Simulation summary

[r2SCAN+rVV10] Cu2MgGeSe4 (I-4), (112) surface (remark: may be polar): surface energy = 0.65 J/m²
[DFT-r2SCAN] tetragonal magnesium fluoride, (100) surface: surface energy = 0.88 J/m²
[DFT-PBEsol] ZnGa2S4 (P-42m), (110) surface: surface energy = 0.65 J/m²
[DFT-r2SCAN] Mn2Pt2AlSi (P21/m), (10-1) surface: surface energy = 1.36 J/m²
[DFT-r2SCAN] Lu2MgSe4 (Fd-3m), (100) surface, another cut (remark: may be polar): surface energy = 0.76 J/m²
[DFT-r2SCAN] monoclinic RuScCaSrO6 (P21, #4), (112) surface: surface energy = 1.42 J/m²
[DFT-PBEsol] CsMoO3F (P-421m), (100) surface (remark: may be polar): surface energy = 0.75 J/m²
[DFT-r2SCAN] tetragonal Co8Si (I4/mmm, #139), (211) surface: surface energy = 2.42 J/m²
[DFT-r2SCAN] GeS2 (Fd-3m), (100) surface: surface energy = 0.13 J/m²
[DFT-r2SCAN] V3CoNi2Si3 (P21/c), (110) surface: surface energy = 2.50 J/m²
[r2SCAN+D4] rhombohedral sulfur (S) (R-3, #148), (4-3-11) surface: surface energy = 0.16 J/m²
[r2SCAN+rVV10] MgBeTe2 (I-42d), (110) surface: surface energy = 0.49 J/m²